PBEsol+DMFT at 600 K run on CaLaV₂O₆ (calcium lanthanum vanadium oxide) in R32, No. 155, double counting: following, kelvin: 600 finished: magnetic ions' share of the states at the poorer edge of the gap by DMFT, taken as 0 if there is no gap or a wide band sets it = 0.0 %